Formula; Space group; Case; Functional; Result
(010)-oriented orthorhombic TiHfSi4 surface; Amm2; 5.4 Å film; PBE; "mean distance to the nearest neighbour 2.519 Å; distance between the film's outermost nuclei 3.890 Å; shortest distance between two atoms 2.370 Å"
Ga2AlPAs2; P3m1; (11-20) surface, 4.0 Å film; PBE; "mean distance to the nearest neighbour 2.370 Å; distance between the film's outermost nuclei 2.584 Å; shortest distance between two atoms 2.307 Å"
(11-20)-oriented rhombohedral Zr2CN surface; R-3m; 4.9 Å film; r²SCAN; "mean distance to the nearest neighbour 2.250 Å; distance between the film's outermost nuclei 3.297 Å; shortest distance between two atoms 2.237 Å"
(010)-oriented monoclinic Ge2Sb2Te5 surface; Cm; 6.0 Å film; r²SCAN; "mean distance to the nearest neighbour 2.743 Å; distance between the film's outermost nuclei 3.486 Å; shortest distance between two atoms 2.695 Å"
(010)-oriented monoclinic AlSc3N4 surface; C2/m; 7.7 Å film; r²SCAN; "mean distance to the nearest neighbour 2.040 Å; distance between the film's outermost nuclei 6.162 Å; shortest distance between two atoms 1.874 Å"
(11-20)-oriented rhombohedral GaAl3As3Bi surface; R3m; 6.2 Å film; r²SCAN; "mean distance to the nearest neighbour 2.481 Å; distance between the film's outermost nuclei 5.170 Å; shortest distance between two atoms 2.422 Å"
Li2AlGa2As; P3m1; (11-20) surface, 6.4 Å film; PBEsol; "mean distance to the nearest neighbour 2.644 Å; distance between the film's outermost nuclei 4.972 Å; shortest distance between two atoms 2.558 Å"
(100)-oriented orthorhombic LaSi surface; Cmcm; 4.6 Å film; PBE; "mean distance to the nearest neighbour 2.664 Å; distance between the film's outermost nuclei 3.614 Å; shortest distance between two atoms 2.359 Å"
(010)-oriented orthorhombic BiGaNi2 surface; Pmc21; 18.0 Å film; PBEsol; "mean distance to the nearest neighbour 2.432 Å; distance between the film's outermost nuclei 16.65 Å; shortest distance between two atoms 2.359 Å"
(11-20)-oriented trigonal Pb3Ge2Si surface; P3m1; 4.5 Å film; PBE; "mean distance to the nearest neighbour 2.730 Å; distance between the film's outermost nuclei 3.015 Å; shortest distance between two atoms 2.681 Å"
(010)-oriented orthorhombic TiRuHfN3 surface; Imm2; 4.1 Å film; PBEsol; "mean distance to the nearest neighbour 2.028 Å; distance between the film's outermost nuclei 2.316 Å; shortest distance between two atoms 1.986 Å"
Ge2N2O; -; (110) slab, about 9 Å thick, with As for the outermost N; PBE; "mean distance to the nearest neighbour 1.887 Å; height between the outermost atoms 9.237 Å; distance from a replaced site to the nearest atom of the rest of the film 2.439 Å"
(11-20)-oriented rhombohedral ZnSiPAs surface; R3m; 5.8 Å film; PBE; "mean distance to the nearest neighbour 2.320 Å; distance between the film's outermost nuclei 4.501 Å; shortest distance between two atoms 2.287 Å"
(11-20)-oriented NiAs-type MnSb surface; P63/mmc; 8.2 Å film; PBE; "mean distance to the nearest neighbour 2.697 Å; distance between the film's outermost nuclei 6.310 Å; shortest distance between two atoms 2.684 Å"
FeI2; P-3m1; sheet, 3 layers; rVV10; "mean distance to the nearest neighbour 2.851 Å; height between the outermost atoms 16.73 Å; mean spacing of the layers 6.726 Å"
(001)-oriented monoclinic Sn4Ni3 surface; C2/m; 14.9 Å film; LDA; "mean distance to the nearest neighbour 2.523 Å; distance between the film's outermost nuclei 13.01 Å; shortest distance between two atoms 2.437 Å"
MnBi; P63/mmc; (10-10) surface, 11.2 Å film; PBE; "mean distance to the nearest neighbour 2.816 Å; distance between the film's outermost nuclei 9.917 Å; shortest distance between two atoms 2.754 Å"
(110)-oriented tetragonal ZnAgPt2 surface; P4/mmm; 6.1 Å film; PBE; "mean distance to the nearest neighbour 2.671 Å; distance between the film's outermost nuclei 4.273 Å; shortest distance between two atoms 2.542 Å"
Pd; -; (001) film, about 14 Å thick, with Rh for the outermost Pd; PBE; "mean distance to the nearest neighbour 2.731 Å; height between the outermost atoms 11.60 Å; distance from a replaced site to the nearest atom of the rest of the film 2.689 Å"
(001)-oriented orthorhombic MnAs surface; Pnma; 6.0 Å film; PBEsol; "mean distance to the nearest neighbour 2.374 Å; distance between the film's outermost nuclei 5.305 Å; shortest distance between two atoms 2.332 Å"
AlAs; -; (110) slab, about 8 Å thick, with P for the outermost As; PBEsol; "mean distance to the nearest neighbour 2.372 Å; height between the outermost atoms 6.211 Å; distance from a replaced site to the nearest atom of the rest of the film 2.352 Å"
monoclinic Sb4SSe3Te2; Cm; 2D slab, 2 layers; r2SCAN+D3(BJ); "mean distance to the nearest neighbour 2.838 Å; height between the outermost atoms 16.86 Å; mean spacing of the layers 9.866 Å"
(001)-oriented monoclinic Cu4Ni surface; C2/m; 16.3 Å film; PBE; "mean distance to the nearest neighbour 2.504 Å; distance between the film's outermost nuclei 14.98 Å; shortest distance between two atoms 2.455 Å"
(11-20)-oriented hexagonal BiMn2As surface; P-6m2; 7.6 Å film; PBEsol; "mean distance to the nearest neighbour 2.508 Å; distance between the film's outermost nuclei 6.409 Å; shortest distance between two atoms 2.427 Å"
monoclinic Mo4S3Te5; Pm; 2D slab, 1 layer; PBE+D3(BJ); "mean distance to the nearest neighbour 2.562 Å; height between the outermost atoms 10.57 Å; lattice constant a 3.308 Å; lattice constant b 6.009 Å"
(11-20)-oriented trigonal CuCdS2 surface; P3m1; 7.6 Å film; PBEsol; "mean distance to the nearest neighbour 2.277 Å; distance between the film's outermost nuclei 6.551 Å; shortest distance between two atoms 2.171 Å"
(100)-oriented tetragonal Cu2ThSi2 surface; I4/mmm; 4.1 Å film; r²SCAN; "mean distance to the nearest neighbour 2.483 Å; distance between the film's outermost nuclei 2.078 Å; shortest distance between two atoms 2.357 Å"
3R-WS2; R3m; sheet, 2 layers; r2SCAN+D3(BJ); "mean distance to the nearest neighbour 2.405 Å; height between the outermost atoms 9.346 Å; mean spacing of the layers 6.224 Å"
HfO2; -; (001) slab, about 13 Å thick, with Se for the outermost O; PBE; "mean distance to the nearest neighbour 2.131 Å; height between the outermost atoms 13.70 Å; distance from a replaced site to the nearest atom of the rest of the film 2.533 Å"
(111)-oriented cubic IrCs2Cl6 surface; Fm-3m; 17.5 Å film; PBEsol; "mean distance to the nearest neighbour 2.598 Å; distance between the film's outermost nuclei 14.44 Å; shortest distance between two atoms 2.320 Å"
TiSnSSe3; Pm; sheet, 1 layer; PBE+D3(BJ); "mean distance to the nearest neighbour 2.540 Å; height between the outermost atoms 3.174 Å; lattice constant a 3.571 Å; lattice constant b 6.518 Å"
(11-20)-oriented trigonal Zn2BeSSe2 surface; P3m1; 9.5 Å film; r²SCAN; "mean distance to the nearest neighbour 2.253 Å; distance between the film's outermost nuclei 8.355 Å; shortest distance between two atoms 2.070 Å"